SrCd2C3N6 (C2/m, No. 12) / r2SCAN meta-GGA / mean Cd–neighbor distance (6 nearest neighbors) 2.392 Å / mean Sr–neighbor distance (6 nearest neighbors) 2.598 Å
Sr2CdC3N6 (C2/m, No. 12) / r2SCAN meta-GGA / mean Cd–neighbor distance (6 nearest neighbors) 2.416 Å / mean Sr–neighbor distance (6 nearest neighbors) 2.611 Å